First-principles data

Calculations on F trapped at a vacancy of Si in titanium silicide (Ti$_{5}$Si$_{3}$) (space group P6$_{3}$/mcm, hexagonal) (F coordinated by 3 Ti) with r²SCAN yield a shortest fluorine-titanium distance of 2.07 Å and an off-center displacement of F from the vacancy at the nearest ideal Si site of 1.01 Å. With PBEsol on HSE06 geometries, we obtain for Si$_{\mathrm{B}}$–C$_{\mathrm{N}}$ in cubic BN (q = +1, S = 1/2, approximately C_3v symmetry) (remark: probably depends on the cell's size) a total spin population on the B atoms of 0.07 electrons, a total spin population on the C atoms of 0.15 electrons, a total spin population on the N atoms of 0.74 electrons and a total spin population on the Si atoms of 0.04 electrons. With r2SCAN+rVV10, we obtain for the reaction Hf-O + HBr → Hf-Br + H-O of one molecule with one Hf-O bond in amorphous HfSiO4 (at one 2.11 Å bond picked as typical, with the attacked Hf bonded to 6 O, and the leaving O to 1 Si and 2 Hf at angles of 92° and 135° to the bond) (remark: barely checked against measurements; a learned potential made the glass; probably about 0.2 eV too low, to judge by coupled cluster on molecules; the search is unsure in glasses with a metal; the attacked bond doesn't fully break) an E$_{TS}$ (vs. free gas + empty glass) of 1.51 eV. With optB88-vdW//rev-vdW-DF2, we obtain for SiH$_{2}$I$_{2}$ on Ni/Si-terminated NiSi(111) with 1.3 iPr-amd nm⁻² preadsorbed (1.54 nm² cell, iPr-amd: N,N'-diisopropylacetamidinate) (remark: the same calculation in rev-vdW-DF2 missed its lab check on clean surfaces; an adsorbed state may be short-lived; the clean surface's cell may differ in width; it binds differently on the clean surface) a change in adsorption energy relative to the clean surface (positive = weaker binding) of -0.06 eV. Calculations on the transition state for diffusion of F into the N-terminated ε-TaN(10-11) surface (weakest-bound atom of a 4.8 atoms/nm² F adlayer (4 per supercell), between its preferred adsorption site and its preferred subsurface site in the top 2.15 Å, others still adsorbed) with rev-vdW-DF2 (remark: the saddle leads to a state with a displaced host atom) yield a lower of the two F vibrational frequencies perpendicular to the path (host atoms fixed) of 172 1/cm and a F vibrational frequency (higher of two transverse modes, frozen lattice) of 421 1/cm. Calculations on Va$_{\mathrm{O}}$–Si$_{\mathrm{Zr}}$ in baddeleyite (ZrO$_{2}$) (charge +1, spin 1/2, on the O site with 3 Zr at a mean 2.09 Å, about C1 symmetry, nucleus: Zr with 6 O at 2.04 to 2.35 Å, 3.82 Å from the atom with the most spin) with PBEsol on HSE06 geometries (remark: not checked against measurements; this charge is never the stable one) yield a quadrupole interaction constant eQV_zz/h for zirconium-91 of -58.5 MHz. Calculations on a Ga atom (bonded to 4 O at 1.85 to 1.86 Å) in a-InGaZnO (In:Ga:Zn = 1:4:1) (undefected host, quenched structure no. 6) with LAK on r2SCAN geometries (remark: such values missed their lab check; a learned potential made the glass) yield a ⁷¹Ga quadrupole coupling constant (C_Q) of -10.9 MHz. With HSE06 on r2SCAN+rVV10 geometries, we obtain for layered hexagonal (held flat) GaN with Mg on 25% of the cation sites and Ge on 25% of the cation sites (stress-free, one quasi-random Ga24Mg12Ge12N48 cell) (remark: not checked against measurements) a ΔE relative to wurtzite of 386.2 meV per formula unit. With r2SCAN+rVV10, we obtain for the band of the twist of NH2 bonded to Hf and Si (mixed with the rock of NH2 bonded to Hf and Si; the lower in wavenumber of 2 such; one mode per cell) at the reacting site after the step N-H* + N-Hf(NH2)3* → (N)2Hf(NH2)2* + NH3 (earlier: HfCl4 binds at N-H and loses Cl as HCl, then NH3 replaces the grafted group's Cl with NH2, releasing HCl (three times)) on β-Si$_{3}$N$_{4}$(0001) with 6.0 NH$_{2}$/nm² and 6.0 NH/nm² (1.5 nm² supercell) (remark: not checked against measurements; the product may have lower forms) an IR band intensity per simulation cell (electric field along the surface normal) of 67 km/mol. With LAK on r2SCAN geometries, we obtain for a Ga atom (bonded to 4 O at 1.82 to 1.88 Å) in a-InGaZnO (In:Ga:Zn = 3:1:1) (undefected host, quenched structure no. 6) (remark: such values missed their lab check; a learned potential made the glass) a ⁷¹Ga quadrupole coupling constant (C_Q) of -10.9 MHz. Calculations on H$_{\mathrm{i}}$–Zn$_{\mathrm{Ga}}$ in β-Ga$_{2}$O$_{3}$ (space group C2/m, monoclinic) (charge +1, spin 1/2, on the Ga site with 4 O at a mean 1.84 Å, about C1 symmetry, nucleus: Zn with 4 O at 1.84 to 2.04 Å, part of the defect, 2.01 Å from the atom with the most spin) with PBEsol on HSE06 geometries (remark: the isotropic part lacks core polarization) yield an isotropic hyperfine coupling constant of ⁶⁷Zn of -10.6 MHz and a ⁶⁷Zn anisotropic hyperfine constant b (A∥ = a + 2b) of -2.35 MHz. With r²SCAN, we obtain for vacancy-mediated migration of Au in tungsten carbide (WC) (space group P-6m2, hexagonal) (W-site species + V_W pair, chemical-potential range cut off by elemental precipitation or spontaneous vacancies, stability against other compounds not imposed) (remark: this method missed its lab check; diffusion in real samples may be far faster) an activation energy for diffusion including vacancy formation in the tungsten-rich limit of 9.58 eV and an activation energy for diffusion including vacancy formation in the carbon-rich limit of 9.12 eV.